First-principles data

When the reaction SiH2Cl2* → SiH2Cl* + Cl* on Si-terminated NbSi2(10-12) precovered with 9.1 Cl per nm² (1.53 nm² cell) is calculated with harmonic transition-state theory on RPBE//rev-vdW-DF2 (remark: the surface itself rearranges; the layer rearranges into a higher form than its reference, and a lower one may exist; an adsorbed state may be short-lived; the layer has a lower arrangement that the search missed; counts from the reactant's rearranged layer; the top may be too high, as its layer is in a higher form than the reactant's; the search may have missed a lower arrangement of the layer; may include a further rebuilding of the surface; only an estimate, as no saddle converged), the log10 of the backward rate constant in s⁻¹ (300 °C, per site at unit coverages) is -7.1.
We ran transition-state theory on r2SCAN+rVV10 on the etch step *Zn + *SH + HBr(g) → *Zn-Br + H2S(g) (HBr turning SH into H2S; once the site has reacted with 1 HBr) on bare zinc-blende ZnS(110) (1.22 nm² cell) (remark: not checked against measurements; a higher saddle may lie on the way; a lower path may exist; the barrier may be largely the molecule's release from another site; the saddle may be that of another motion) and found that its log10 of the rate of crossing the barrier in s⁻¹ (from the gas at 1 Torr, per free site, 250 °C) is -0.1, its log10 of the rate of crossing the barrier in s⁻¹ (from the gas at 1 Torr, per free site, 600 °C) is 1.3, its log10 of the rate constant of crossing the barrier in s⁻¹ (from the adsorbed state, 25 °C) is -3.3, its log10 of the rate constant of crossing the barrier in s⁻¹ (from the adsorbed state, 250 °C) is 3.9 and its log10 of the rate constant of crossing the barrier in s⁻¹ (from the adsorbed state, 600 °C) is 7.7.